DFT results

CuZn2O3 (P3m1) was studied in PBE, where its mean atomic volume equals 12.2 Å^3/atom.